DFT results

(101) surface of α-cristobalite SiO2 with 4.9 Q³ silanols per nm², reaction O-Sn(tBu)(NMe2)2* + H2O → O-Sn(tBu)(NMe2)(OH)* + HNMe2 (co-reactant's ligand exchange; following O-H* + Sn(tBu)(NMe2)3 → O-Sn(tBu)(NMe2)2* + HNMe2; the grafted Sn is bonded to one O of the surface), slab area 1.63 nm² per cell; transition-state theory on RPBE//r2SCAN+rVV10 (remark: r2SCAN+rVV10 missed its lab check on barriers); log10 of the rate constant of crossing the barrier in s⁻¹ (from the adsorbed state, 300 °C): 8.7; log10 of the rate constant of crossing the barrier in s⁻¹ (from the adsorbed state, 400 °C): 9.1
β-Si3N4(0001) with 6.0 NH2 and 6.0 NH per nm², etch step (*N)2(*NH)Si(SH) + HF(g) + H2O(g) → (*N)2(*NH)SiF + H2O(g) + H2S(g) (HF replacing SH, with H2O as the proton's relay), 1.50 nm² cell; transition-state theory on rev-vdW-DF2//r2SCAN+rVV10 (remark: r2SCAN+rVV10 missed its lab check on barriers; a barrierless path may exist; a higher saddle may lie on the way); log10 of the rate constant of crossing the barrier in s⁻¹ (from the adsorbed state, 25 °C): -18.8; log10 of the rate constant of crossing the barrier in s⁻¹ (from the adsorbed state, 250 °C): -5.1; log10 of the rate constant of crossing the barrier in s⁻¹ (from the adsorbed state, 600 °C): 2.3